Computed values

## TaW₄N₅ in #187
rev-vdW-DF2 results
density of states within about 0.4 eV of the Fermi energy: 0.451 states/eV per atom

## CoPt₂ in #139, (100) facet, slab thickness = 4.0 Å
PBEsol+DMFT results
max. long-lived d moment (PM state): 1.928 μ_B
highest instantaneous on-site magnetic moment of the d electrons: 2.105 μ_B

## LaY₃Te₄ in #65, neutral antisite La on the Y sublattice (La_Y) (site 1 of 2), 32-atom supercell
r²SCAN results
avg. 1NN radial relaxation around the defect (+ outward, − inward): 0.098 Å
largest host-atom relaxation distance: 0.112 Å

## Pd₂P in #225
GGA-PBEsol results
bulk modulus B: 183 GPa

## Hf₂Ta₃Mo₃C₈ in #1, neutral antisite Mo on the Ta sublattice (Mo_Ta) (site 2 of 3), 32-atom supercell
LDA results
remark: doubtful: the cells may differ in a second way, such as a distortion that only some of them made, so their differences needn't come from the stated change
density of states within about 0.4 eV of the Fermi energy: 0.309 states/eV per atom

## LaScRhSi2 in I-4m2, (100) surface, 8.3 Å film
GGA-PBEsol results
work function φ: 3.46 eV

## Pb2ZrTiO6 in Cm, neutral Zr vacancy, 40-atom cell
HSE results
avg. 1NN radial relaxation around the defect (+ outward, − inward): 0.161 Å
largest host-atom relaxation distance: 1.034 Å

## Ni₅Si in #189, Mn on the Ni site (Mn_Ni) (next to 9 Ni and 3 Si), substituted fraction x = 1/30
HSE results
remark: doubtful: it includes the strain energy of another functional's geometry
substitution energy E_sub: -4.04 eV

## LaLuAl₂O₆ in #44, neutral La vacancy (V_La), 40-atom supercell, elemental reference states
r²SCAN results
E_form: 13.86 eV

## Ag₂ZnF₅ in #63
GGA-PBEsol results
density of states within about 0.4 eV of the Fermi energy: 0.483 states/eV per atom
Hill shear modulus: 10.85 GPa
Young's modulus E in the Hill approximation: 30.19 GPa
VRH Poisson's ratio: 0.392
aggregate compressional wave velocity VP: 3.471 km/s
transverse sound velocity vt of the polycrystalline aggregate: 1.464 km/s

## Sn₂HgBi₂ in #127, (100) facet, slab thickness = 8.6 Å
MACE-MPA-0 (machine-learned potential) results
surface formation energy: 0.21 J/m^2

## Pu2AsP in P4/mmm
GGA-PBEsol results
ρ: 10.80 g/cm³
average distance from each atom to its closest neighbor: 2.837 Å
mean separation ⟨d⟩ between arsenic and its 6 closest neighbors: 2.837 Å
mean separation ⟨d⟩ between phosphorus and its 6 closest neighbors: 2.837 Å

## Nb₂Ta₃Al in #166
PET-MAD-S 1.6 (machine-learned potential) results
atomic volume: 18.2 Å^3/atom

## CsRbPdH₄ in #118
SevenNet-l3i5 (machine-learned potential) results
formation enthalpy: -0.27 eV per atom

## In2GaP2As in Cm, neutral In-on-Ga antisite (next to 1 As and 3 P), 36-atom cell
HSE results
calculated max. energy gap near EF: 1.252 eV
calculated energy separation between the highest filled and lowest empty states: 1.252 eV

## Sc2Rh5P2 in P4/mmm, neutral B interstitial, 36-atom cell
vdW-DF3-opt1 results
density of states within about 0.4 eV of the Fermi energy: 0.485 states/eV per atom